First-principles data

When an O atom (bonded to 1 Ga and 3 Zn; 2.61 Å from the defect) at an O vacancy holding one H (charge -1; as H on metal; the missing O was bonded to 1 Ga and 2 Zn; nearest metals Zn at 1.6 Å, Ga at 1.7 Å, Zn at 2.1 Å, Zn at 2.8 Å and Zn at 3.7 Å) in InGaZnO₄ in a low-density amorphous state at 5.24 g/cm³ is calculated with LAK on r2SCAN geometries (remark: such values missed their lab check; a learned potential made the glass; it may ionize in a larger cell; metals trap two of the electrons, and in HSE06 such forms are almost never as stable as charge +1), the nuclear quadrupole coupling constant C_Q of ¹⁷O is 3.30 MHz.